Simulation summary

1. Ba2Zn4Ge3Si (P-4m2): DFT-r2SCAN ε_2 at 3 eV excluding the intraband (Drude) term 20, ε_2 at 5 eV excluding the intraband (Drude) term 7.2
2. La5PtGa2 (Pbam): DFT-r2SCAN ε_2 at 0.5 eV excluding the intraband (Drude) term 74, ε_2 at 0.75 eV excluding the intraband (Drude) term 53, ε_2 at 1 eV excluding the intraband (Drude) term 42, ε_2 at 1.25 eV excluding the intraband (Drude) term 31, ε_2 at 1.5 eV excluding the intraband (Drude) term 25, ε_2 at 2 eV excluding the intraband (Drude) term 19
3. La2Rh7 (R-3m): DFT-r2SCAN ε_2 at 3 eV excluding the intraband (Drude) term 16, ε_2 at 5 eV excluding the intraband (Drude) term 8.4
4. RbCuZrTe2S (Cmcm): r2SCAN+rVV10 ε_2 at 3 eV excluding the intraband (Drude) term 4.0, ε_2 at 5 eV excluding the intraband (Drude) term 6.9
5. VPt6Sb (P4/mmm): DFT-r2SCAN ε_2 at 0.5 eV excluding the intraband (Drude) term 63, ε_2 at 0.75 eV excluding the intraband (Drude) term 46, ε_2 at 1 eV excluding the intraband (Drude) term 37, ε_2 at 1.25 eV excluding the intraband (Drude) term 32, ε_2 at 1.5 eV excluding the intraband (Drude) term 30, ε_2 at 2 eV excluding the intraband (Drude) term 34
6. Heusler ScPt2In: DFT-r2SCAN ε_2 at 0.5 eV excluding the intraband (Drude) term 65, ε_2 at 0.75 eV excluding the intraband (Drude) term 63, ε_2 at 1 eV excluding the intraband (Drude) term 43, ε_2 at 1.25 eV excluding the intraband (Drude) term 15, ε_2 at 1.5 eV excluding the intraband (Drude) term 8.2, ε_2 at 2 eV excluding the intraband (Drude) term 4.5
7. Sc3PdAl3Si2 (P-62m): DFT-r2SCAN ε_2 at 3 eV excluding the intraband (Drude) term 15, ε_2 at 5 eV excluding the intraband (Drude) term 9.2
8. Sr2IrZn6 (P-3m1): DFT-r2SCAN ε_2 at 3 eV excluding the intraband (Drude) term 11, ε_2 at 5 eV excluding the intraband (Drude) term 3.4
9. Nb2Mo3 (I4/mmm): DFT-r2SCAN ε_2 at 0.5 eV excluding the intraband (Drude) term 44, ε_2 at 0.75 eV excluding the intraband (Drude) term 64, ε_2 at 1 eV excluding the intraband (Drude) term 38, ε_2 at 1.25 eV excluding the intraband (Drude) term 33, ε_2 at 1.5 eV excluding the intraband (Drude) term 33, ε_2 at 2 eV excluding the intraband (Drude) term 28
10. Y2BiAs (R-3m): r2SCAN+rVV10 ε_2 at 3 eV excluding the intraband (Drude) term 13, ε_2 at 5 eV excluding the intraband (Drude) term 9.9
11. Hf2Cu2Be15 (R-3m): DFT-r2SCAN ε_2 at 3 eV excluding the intraband (Drude) term 13, ε_2 at 5 eV excluding the intraband (Drude) term 10
12. Fe5Ni4 (I4/mmm): DFT-r2SCAN ε_2 at 3 eV excluding the intraband (Drude) term 14, ε_2 at 5 eV excluding the intraband (Drude) term 5.5
13. MgGaSn2 (P4/mmm): DFT-r2SCAN ε_2 at 3 eV excluding the intraband (Drude) term 10, ε_2 at 5 eV excluding the intraband (Drude) term 1.6
14. Cu2Zn8Al (C2/m): DFT-r2SCAN ε_2 at 3 eV excluding the intraband (Drude) term 9.6, ε_2 at 5 eV excluding the intraband (Drude) term 3.4
15. SrSn (Cmcm): DFT-r2SCAN ε_2 at 0.5 eV excluding the intraband (Drude) term 6.5, ε_2 at 0.75 eV excluding the intraband (Drude) term 7.5, ε_2 at 1 eV excluding the intraband (Drude) term 5.1, ε_2 at 1.25 eV excluding the intraband (Drude) term 3.4, ε_2 at 1.5 eV excluding the intraband (Drude) term 5.9, ε_2 at 2 eV excluding the intraband (Drude) term 18
16. Ca2IrGe2 (C2/m): DFT-r2SCAN ε_2 at 0.5 eV excluding the intraband (Drude) term 20, ε_2 at 0.75 eV excluding the intraband (Drude) term 22, ε_2 at 1 eV excluding the intraband (Drude) term 17, ε_2 at 1.25 eV excluding the intraband (Drude) term 13, ε_2 at 1.5 eV excluding the intraband (Drude) term 12, ε_2 at 2 eV excluding the intraband (Drude) term 14
17. La2Pd3ZnP4 (P-4m2): DFT-r2SCAN ε_2 at 3 eV excluding the intraband (Drude) term 13, ε_2 at 5 eV excluding the intraband (Drude) term 8.7
18. Y2Ag3SnS6 (C2/m): DFT-r2SCAN ε_2 at 0.5 eV excluding the intraband (Drude) term 0.00, ε_2 at 0.75 eV excluding the intraband (Drude) term 0.31, ε_2 at 1 eV excluding the intraband (Drude) term 0.99, ε_2 at 1.25 eV excluding the intraband (Drude) term 3.1, ε_2 at 1.5 eV excluding the intraband (Drude) term 4.6, ε_2 at 2 eV excluding the intraband (Drude) term 3.5
19. LiBaTe2 (P4/nmm): r2SCAN+rVV10 ε_2 at 3 eV excluding the intraband (Drude) term 1.5, ε_2 at 5 eV excluding the intraband (Drude) term 9.4
20. Mn2C (P-31m): DFT-r2SCAN ε_2 at 3 eV excluding the intraband (Drude) term 13, ε_2 at 5 eV excluding the intraband (Drude) term 9.1
21. Y2CoAl4Ge2 (I4/mmm): DFT-r2SCAN ε_2 at 3 eV excluding the intraband (Drude) term 17, ε_2 at 5 eV excluding the intraband (Drude) term 12
22. SrCoN (P42/mmc): DFT-r2SCAN ε_2 at 3 eV excluding the intraband (Drude) term 6.2, ε_2 at 5 eV excluding the intraband (Drude) term 4.5
23. Ca2YCu4Ge4 (Immm): DFT-r2SCAN ε_2 at 0.5 eV excluding the intraband (Drude) term 44, ε_2 at 0.75 eV excluding the intraband (Drude) term 33, ε_2 at 1 eV excluding the intraband (Drude) term 21, ε_2 at 1.25 eV excluding the intraband (Drude) term 17, ε_2 at 1.5 eV excluding the intraband (Drude) term 14, ε_2 at 2 eV excluding the intraband (Drude) term 12
24. Fe3Co4Ir (P4/mmm): DFT-r2SCAN ε_2 at 3 eV excluding the intraband (Drude) term 21, ε_2 at 5 eV excluding the intraband (Drude) term 5.6
25. Ti2Zn5Si (Pbam): DFT-r2SCAN ε_2 at 0.5 eV excluding the intraband (Drude) term 47, ε_2 at 0.75 eV excluding the intraband (Drude) term 39, ε_2 at 1 eV excluding the intraband (Drude) term 31, ε_2 at 1.25 eV excluding the intraband (Drude) term 19, ε_2 at 1.5 eV excluding the intraband (Drude) term 19, ε_2 at 2 eV excluding the intraband (Drude) term 19
26. HfPt7Si2 (I4/mmm): DFT-r2SCAN ε_2 at 3 eV excluding the intraband (Drude) term 18, ε_2 at 5 eV excluding the intraband (Drude) term 9.2
27. LaAu2Ge2 (I4/mmm): DFT-r2SCAN ε_2 at 3 eV excluding the intraband (Drude) term 15, ε_2 at 5 eV excluding the intraband (Drude) term 8.2
28. SrCaZn (I4mm): DFT-r2SCAN ε_2 at 0.5 eV excluding the intraband (Drude) term 57, ε_2 at 0.75 eV excluding the intraband (Drude) term 34, ε_2 at 1 eV excluding the intraband (Drude) term 18, ε_2 at 1.25 eV excluding the intraband (Drude) term 16, ε_2 at 1.5 eV excluding the intraband (Drude) term 15, ε_2 at 2 eV excluding the intraband (Drude) term 6.7
29. YRh4Ga6 (P-6m2): DFT-r2SCAN ε_2 at 0.5 eV excluding the intraband (Drude) term 81, ε_2 at 0.75 eV excluding the intraband (Drude) term 70, ε_2 at 1 eV excluding the intraband (Drude) term 52, ε_2 at 1.25 eV excluding the intraband (Drude) term 31, ε_2 at 1.5 eV excluding the intraband (Drude) term 20, ε_2 at 2 eV excluding the intraband (Drude) term 17
30. Zn3GaAl (P63mc): DFT-r2SCAN ε_2 at 3 eV excluding the intraband (Drude) term 6.2, ε_2 at 5 eV excluding the intraband (Drude) term 1.3
31. Sc6BiSb2Te3 (C2/m): r2SCAN+rVV10 ε_2 at 3 eV excluding the intraband (Drude) term 10, ε_2 at 5 eV excluding the intraband (Drude) term 7.8
32. YPt2Zn4 (P42/mnm): DFT-r2SCAN ε_2 at 0.5 eV excluding the intraband (Drude) term 64, ε_2 at 0.75 eV excluding the intraband (Drude) term 44, ε_2 at 1 eV excluding the intraband (Drude) term 38, ε_2 at 1.25 eV excluding the intraband (Drude) term 27, ε_2 at 1.5 eV excluding the intraband (Drude) term 24, ε_2 at 2 eV excluding the intraband (Drude) term 17